Simulation summary

At the CCSD(T)//ωB97X-D3(BJ) level, gaseous Mg(OH)2 (name: dihydroxomagnesium) (remark: not checked against measurements) shows a vertical ionization energy of 11.00 eV, an adiabatic ionization energy of 10.61 eV, an adiabatic electron affinity of 0.27 eV and an anion vertical detachment energy of 0.84 eV.
According to B2GP-PLYP-D3(BJ)//ωB97X-D3(BJ), gaseous MoCl5(NCO) (name: pentachloro(isocyanato)molybdenum) (remark: not checked against measurements) has a vertical ionization energy of 10.67 eV, an adiabatic ionization energy (the cation is rearranged) of 9.54 eV, a vertical electron affinity of 4.07 eV, an adiabatic electron affinity of 4.42 eV and an anion vertical detachment energy of 4.36 eV.
At the r2SCAN-D4//ωB97X-D3(BJ) level, gaseous HfCp2 (name: bis(cyclopentadienyl)hafnium) (remark: not checked against measurements; a ground state's spin is unsure) shows a vertical ionization energy of 5.61 eV, an adiabatic ionization energy of 5.39 eV and a vertical electron affinity of 0.29 eV.
At the CCSD(T)//ωB97X-D3(BJ) level, gaseous SnCl2(NH2)2 (name: diamidodichlorotin) (remark: not checked against measurements) shows a vertical ionization energy of 10.42 eV, an adiabatic ionization energy of 9.35 eV, a vertical electron affinity of 0.22 eV, an adiabatic electron affinity of 1.51 eV and an anion vertical detachment energy of 2.97 eV.